Calculated properties

[PET-OMAD-S (machine-learned potential)] monoclinic W2HfSnS8 in C2/m (remark: doubtful: the cell and its end members may not have kept one structure): energy of mixing from WSnS4 and WHfS4 in the Imma structure = -1.957 meV/atom